Compound & System & Functional & Remark & Binding energy Eb of the molybdenum 3d5/2 level with respect to the Fermi energy after calibration to one experimental line [eV] & ΔEB(Mo 3d5/2) relative to the substrate line [eV] \\
\hline
O(2×1)/Mo(110) with threefold-hollow adsorption at θ_O = 0.5 & surface Mo atom (bonded to O and 10 Mo, and to P of the adsorbate; 1.1 Å below the adsorbate-free surface's top heavy atom) beside intact adsorbed PH3, surface coverage 0.89 nm⁻² & PBEsol ΔSCF on r²SCAN+rVV10 geometries & its lab check passed, but had no case like this & 227.89 & -0.01 \\